Simulation summary

At the PBEsol level, B1 Ga1 K2 O4 [F-43m, cubic] (remark: without LO-TO splitting) shows an ω_max(Γ) of 1021 cm^-1.